Computed values

DFT-r2SCAN predicts that Nb2CTeS (P3m1) has a Drude plasma frequency in the a direction of 2.3 eV and a c-axis plasma frequency of 0.56 eV.
DFT-r2SCAN gives langasite-type Ca3Al3NbSi2O14 a Raman shift of the strongest line of 818 cm⁻¹, a percentage contribution of the strongest mode to the total integrated Raman intensity of 18, a scattering efficiency of the strongest Raman line of 33 ×10⁻⁹ per cm per sr, a total Raman scattering efficiency of 180 ×10⁻⁹ per cm per sr and an average electronic dielectric constant of 3.16.
DFT-r2SCAN predicts that Na2TiO3 (C2/c, No. 15) (absolute temperature 300 K) has a median group velocity v_g of the heat carriers in the direction of maximum thermal conductivity of 3.0 km s⁻¹ and a median τ of heat-carrying phonons along the κ_max direction of 6.8 ps.
DFT-r2SCAN predicts that ScNiSi3 (Cmmm, No. 65) has a ħω_max of 62 meV.